First-principles data

[r²SCAN+rVV10] non-crystalline Al₂SiO₅, one Ne atom, at one cell's lowest site, centred 2.49 Å from the nearest atom of the undisturbed glass, closest contact Ne to O 2.69 Å, at rest (remark: a learned potential made the glass; bonds of the glass change; counted from a lower form of the glass): harmonic wavenumber of the guest with the glass held still (highest mode) = 190 cm-1, harmonic wavenumber of the guest with the glass held still (2nd highest mode) = 130 cm-1, harmonic wavenumber of the guest with the glass held still (3rd highest mode) = 90 cm-1
[r²SCAN+rVV10] non-crystalline Nb₂O₅, one N2 molecule, at one cell's bottleneck, in a ring of 7 Nb and 7 O atoms, centred 1.93 Å from the nearest atom of the undisturbed glass, closest contact N to O 2.31 Å, at the transition state (remark: a learned potential made the glass; bonds of the glass change): harmonic wavenumber of the guest with the glass held still (highest mode) = 2490 cm-1, harmonic wavenumber of the guest with the glass held still (2nd highest mode) = 330 cm-1, harmonic wavenumber of the guest with the glass held still (3rd highest mode) = 310 cm-1, harmonic wavenumber of the guest with the glass held still (4th highest mode) = 260 cm-1, harmonic wavenumber of the guest with the glass held still (5th highest mode) = 220 cm-1
[r²SCAN+rVV10] a-SiO₂ with OH:Si = 1:6 (Si₃₆O₇₅H₆ cell), one NO molecule, at one cell's lowest site, centred 3.09 Å from the nearest atom of the undisturbed glass, closest contact N to H 2.79 Å, at rest (remark: the glass is a bond-switching model; the search can miss sites where the gas takes an electron or reacts): harmonic wavenumber of the guest with the glass held still (highest mode) = 1980 cm-1, harmonic wavenumber of the guest with the glass held still (2nd highest mode) = 130 cm-1, harmonic wavenumber of the guest with the glass held still (3rd highest mode) = 110 cm-1, harmonic wavenumber of the guest with the glass held still (4th highest mode) = 90 cm-1, harmonic wavenumber of the guest with the glass held still (5th highest mode) = 90 cm-1, harmonic wavenumber of the guest with the glass held still (6th highest mode) = 50 cm-1
[r²SCAN+rVV10] amorphous GeSe2, one NH3 molecule, at one cell's lowest site, centred 2.79 Å from the nearest atom of the undisturbed glass, closest contact N to Ge 1.99 Å, at rest (remark: a learned potential made the glass; bonds of the glass change): harmonic wavenumber of the guest with the glass held still (7th highest mode) = 840 cm-1, harmonic wavenumber of the guest with the glass held still (8th highest mode) = 810 cm-1, harmonic wavenumber of the guest with the glass held still (9th highest mode) = 440 cm-1, harmonic wavenumber of the guest with the glass held still (10th highest mode) = 240 cm-1, harmonic wavenumber of the guest with the glass held still (11th highest mode) = 240 cm-1, harmonic wavenumber of the guest with the glass held still (12th highest mode) = 180 cm-1
[r²SCAN+rVV10] amorphous As2Se3, one NH3 molecule, at one cell's bottleneck, centred 1.48 Å from the nearest atom of the undisturbed glass, closest contact H to Se 2.31 Å, at the transition state (remark: a learned potential made the glass; one of the path's saddles is unconfirmed, so the barrier may be too low; a lower path may be missing): harmonic wavenumber of the guest with the glass held still (7th highest mode) = 330 cm-1, harmonic wavenumber of the guest with the glass held still (8th highest mode) = 280 cm-1, harmonic wavenumber of the guest with the glass held still (9th highest mode) = 270 cm-1, harmonic wavenumber of the guest with the glass held still (10th highest mode) = 210 cm-1, harmonic wavenumber of the guest with the glass held still (11th highest mode) = 190 cm-1
[r²SCAN+rVV10] borosilicate glass with four B to 15 Si (modelled as Si30B8O72), one H2O molecule, at one cell's lowest site, centred 2.04 Å from the nearest atom of the undisturbed glass, closest contact O to B 1.63 Å, at rest (remark: the glass is a bond-switching model): harmonic wavenumber of the guest with the glass held still (7th highest mode) = 450 cm-1, harmonic wavenumber of the guest with the glass held still (8th highest mode) = 300 cm-1, harmonic wavenumber of the guest with the glass held still (9th highest mode) = 280 cm-1